Simulation summary

When an In atom (neighbours O at 2.12, 2.14, 2.16, 2.18 and 2.63 Å; H at 1.92 Å; nearest metal Ga at 3.11 Å; 1.92 Å from the defect) at interstitial H (charge -1; as H on metal; nearest metals In at 1.9 Å, In at 2.0 Å, Ga at 2.8 Å, Ga at 3.0 Å and In at 3.1 Å) in amorphous oxide with a metal composition of In:Ga:Zn = 10:1:1 is calculated with r2SCAN ΔSCF (remark: not checked against measurements; a learned potential made the glass; usually not the lowest form at this charge; without the cell's charged background, about 0.2 eV higher per unit of positive charge), the core-electron binding energy shift ΔCEBE of In 3d from the In mean in the defect-free film is 0.11 eV.